Within PBEsol ΔSCF on r²SCAN+rVV10 geometries, a surface Y atom (bonded to 5 O, and to Cl of the adsorbate; 1.1 Å below the adsorbate-free surface's top heavy atom; Y-O 2.17 to 2.55 Å, Y-adsorbate Cl 2.91 Å) beside reacted HfCl4 (split into Cl3Hf (on O and Y) and Cl (on Y)) on Y<sub>2</sub>O<sub>3</sub>(111) (bixbyite, clean surface) (coverage 0.52 per nm²) (remark: its lab check passed, but had no case like this; its calibration, in a metal, may not carry over; other products may be lower; less sure for a transition metal in a compound) is found to have an Y 3d5/2 core-level binding energy (CLBE, from the surface's pre-adsorption vacuum level, aligned to one measured peak) of 161.35 eV.